Simulation summary

| crystal | symmetry | case | method | remark | effective mass of electrons [mₑ] |
|---|---|---|---|---|---|
| C16H4Cl4N4 | P-1, #2 | under an applied pressure of 0.5 GPa | rVV10 | doubtful | 2.75 |
| RbCaH3 | Pm-3m | +1.6% biaxial strain in the (001) plane | DFT-LDA | doubtful | 0.48 |
| NiMnS2O8 | P-3m1, #164 | - | HSE12s | - | 5.40 |
| Sn3CdMg2O6 | Cm, #8 | [100]–[010] shear strain: +6.75% | r2SCAN+D3(BJ) | - | 0.30 |